DFT results

## Ru3IrGaGe3 (space group R3)
DFT (r2SCAN) results
bulk modulus: 192 GPa

## Ru4ZnAl2Sn (space group P4/mmm)
r2SCAN+rVV10 results
bulk modulus: 218 GPa

## Ti2CuHg (space group P4/nmm)
DFT (r2SCAN) results
bulk modulus: 123 GPa

## YB3C3 (space group Pm-3n)
DFT (r2SCAN) results
bulk modulus: 263 GPa

## Y3Ru2ZnN (space group Fd-3m)
DFT (r2SCAN) results
bulk modulus: 122 GPa

## Ca3Mg2Ru2Si2 (space group I4/mmm)
r2SCAN+rVV10 results
bulk modulus: 47 GPa

## CsAsF6 (space group R-3m)
DFT (r2SCAN) results
bulk modulus: 16 GPa

## NiCu8Sn3 (space group Cmcm)
DFT (r2SCAN) results
bulk modulus: 129 GPa

## DyAl3C3 (space group Pnma)
r2SCAN+rVV10 results
bulk modulus: 170 GPa

## La8CoNi3 (space group Pm)
r2SCAN+rVV10 results
bulk modulus: 40 GPa

## Ta3Si (space group I-4)
DFT (r2SCAN) results
bulk modulus: 220 GPa

## TaCoSi (space group F-43m)
DFT (r2SCAN) results
bulk modulus: 219 GPa